First-principles data

At the SCAN+rVV10 level, PbHg2ZnS4 (space group R3m) (on the lattice of CdHg2ZnS4) shows a calculated band gap of 0.90 eV.
According to HSE06, Bi₄S₅Te (space group C2/m, monoclinic) has a calculated band gap of 0.99 eV.
According to B3LYP, ScInAl₂N₄ (space group R3̄m, rhombohedral) (biaxial ε∥ = -1.2%, (0001) plane) has a calculated band gap of 3.11 eV.
At the HSE06 level, BaIn₂TeSe₃ (space group C2, monoclinic) (biaxial ε∥ = -2%, (100) plane) shows a calculated band gap of 2.42 eV.
At the AM05 level, CdAt₂ (space group R3̄m, rhombohedral) (under 1.5 GPa pressure) shows a calculated band gap of 1.20 eV.
According to RS-DDH, MgCdS₂ (space group C2/m, monoclinic) has a calculated band gap of 2.61 eV.
According to SOGGA11-X, Sr₄GeSn (space group R3̄m, rhombohedral) has a calculated band gap of 2.20 eV.
At the LDA level, alpha-Pt₂Si (applied [110]–[001] shear of +5.4%) shows a calculated band gap of 0.00 eV.
At the OFR2 level, BaMgSi3 (space group I-4m2) shows a calculated band gap of 0.00 eV.
At the evGW0@r2SCAN level, AgCuAl₂Te₄ (space group I4̄, tetragonal) (biaxial ε∥ = +1%, (100) plane) shows a calculated band gap of 2.03 eV.
According to HSE06, Sr₂PbSnO₆ (space group P2₁/c, monoclinic) (under 8 GPa pressure) has a calculated band gap of 2.78 eV.
At the LDA (VWN)+SOC level, sudovikovite (PtSe₂) (applied [112̄0]–[0001] shear of +0.75%) shows a calculated band gap of 0.00 eV. Experiment gives PtSe2 (1T, P-3m1) a band gap of 0.62 eV (film, bilayer, scanning tunneling spectroscopy).